How well do first-principles methods describe YNi2Al3 (P6/mmm)?

Lattice constant c. Calculations give 4.034 Å with DFT (PBEsol), 4.063 Å with DFT (PBE) and 4.04 Å with r2SCAN meta-GGA. Measurements give 4.07 Å (HoNi2.6Ga2.4 type).

Lattice constant a. Calculations give 8.983 Å with r2SCAN meta-GGA, 8.937 Å with DFT (PBEsol) and 9.014 Å with DFT (PBE). In the lab it is 9.02 Å (HoNi2.6Ga2.4 type).